Crystal, Theory, Remark, Result
"the a fault with a vector of about [0.56 -0.63 0.5], which began as the Al-rich antiphase boundary on (2 1 0) with displacement vector 1/2[1 -1 1] in CsCl-type NiAl", DFT (PBEsol), not checked against measurements; it slid to another displacement vector as it relaxed, antiphase boundary energy (at the chemical potential of elemental Al) 0.433 J/m²
(3 1 0)-plane anti-phase boundary produced by a 1/2[1 -1 1] translation in RuAl (structure type CsCl), DFT (PBEsol), not checked against measurements, antiphase boundary energy 0.690 J/m²